DFT results

- Re2SCl12 in P2_1/m, #11: r²SCAN+rVV10 principal EFG component V_zz at the S site -14.5 ×10²¹ V/m², EFG asymmetry (S) 0.03, absolute value of eQV_zz/h at the sulfur nucleus 24.3 MHz, S NQR frequency ν_NQR (highest line) 12.1 MHz
- BiSb in Imm2: r²SCAN+rVV10 principal EFG component V_zz at the Bi site 9.80 ×10²¹ V/m², EFG asymmetry (Bi) 0.61, absolute value of eQV_zz/h at the bismuth nucleus 100 MHz, Bi NQR frequency ν_NQR (highest line) 16.2 MHz, principal EFG component V_zz at the Sb site 5.02 ×10²¹ V/m², EFG asymmetry (Sb) 0.30
- CaFeRhGe2 in I-4m2, #119: r²SCAN principal EFG component V_zz at the Rh site 1.02 ×10²¹ V/m², EFG asymmetry (Rh) 0.79, principal EFG component V_zz at the Ge site 6.31 ×10²¹ V/m², EFG asymmetry (Ge) 0.77, absolute value of eQV_zz/h at the germanium nucleus 29.9 MHz, Ge NQR frequency ν_NQR (highest line) 4.73 MHz
- TaVPt6 in P4/mmm: r²SCAN principal EFG component V_zz at the Ta site -1.86 ×10²¹ V/m², EFG asymmetry (Ta) 0.00, absolute value of eQV_zz/h at the tantalum nucleus 143 MHz, Ta NQR frequency ν_NQR (highest line) 30.5 MHz, principal EFG component V_zz at the V site 1.74 ×10²¹ V/m², EFG asymmetry (V) 0.00
- SrLaAuTe2S in Cmcm, #63: r²SCAN+rVV10 principal EFG component V_zz at the Sr site -1.68 ×10²¹ V/m², EFG asymmetry (Sr) 0.30, absolute value of eQV_zz/h at the strontium nucleus 12.4 MHz, Sr NQR frequency ν_NQR (highest line) 2.04 MHz, principal EFG component V_zz at the La site -4.51 ×10²¹ V/m², EFG asymmetry (La) 0.12
- CaHfAsP in R3m: r²SCAN principal EFG component V_zz at the P site -0.63 ×10²¹ V/m², EFG asymmetry (P) 0.00
- CsAsP2Se7 in C2, #5: r²SCAN+rVV10 principal EFG component V_zz at the Cs site 5.97 ×10²¹ V/m², EFG asymmetry (Cs) 0.80, absolute value of eQV_zz/h at the cesium nucleus 0.496 MHz, Cs NQR frequency ν_NQR (highest line) 0.099 MHz, principal EFG component V_zz at the As site -1.40 ×10²¹ V/m², EFG asymmetry (As) 0.55
- Tl3(CO3)F in P63/m: r²SCAN principal EFG component V_zz at the Tl site -13.0 ×10²¹ V/m², EFG asymmetry (Tl) 0.95, principal EFG component V_zz at the C site 2.99 ×10²¹ V/m², EFG asymmetry (C) 0.00, principal EFG component V_zz at the O site 11.0 ×10²¹ V/m², EFG asymmetry (O) 0.85
- Sr4Ag3Zn in Pmm2, #25: r²SCAN principal EFG component V_zz at the Zn site 2.94 ×10²¹ V/m², EFG asymmetry (Zn) 0.59, absolute value of eQV_zz/h at the zinc nucleus 8.68 MHz, Zn NQR frequency ν_NQR (highest line) 2.46 MHz
- RhNpO4 in I4_1md, #109: r²SCAN+U principal EFG component V_zz at the Rh site 4.15 ×10²¹ V/m², EFG asymmetry (Rh) 0.56
- elpasolite Cs2NaTbCl6: r²SCAN+rVV10 principal EFG component V_zz at the Cs site 0.00 ×10²¹ V/m², principal EFG component V_zz at the Na site 0.00 ×10²¹ V/m², principal EFG component V_zz at the Tb site 0.00 ×10²¹ V/m², principal EFG component V_zz at the Cl site 2.91 ×10²¹ V/m², EFG asymmetry (Cl) 0.00, absolute value of eQV_zz/h at the chlorine nucleus 5.75 MHz
- Ag2Au3Zn6 in Cmmm: r²SCAN principal EFG component V_zz at the Ag site 3.92 ×10²¹ V/m², EFG asymmetry (Ag) 0.64